DFT results

## bulk θ (C2/m) Al2O3
LDA on r2SCAN+rVV10 geometries results
remark: not checked against measurements
energy relative to the bulk α (corundum, R-3c) phase: 127.8 meV per cation